Simulation summary

| crystal | case | functional | remark | result |
|---|---|---|---|---|
| CCHCO adsorbed on the Ir (211) facet | - | rev-vdW-DF2 | this method missed its lab check | formation energy (against CH4(g), H2O(g) and H2(g)) 3.10 eV |
| fluorine incorporated in place of oxygen in an amorphous oxide of In, Ga and Zn in the atomic ratio 4:1:1 | mean over sites, Fermi level at the conduction band minimum, against ½F2 and ½O2 | HISS | a learned potential made the glass; not checked against measurements; some sites trap no further electrons | formation energy (charge +1) -0.99 eV |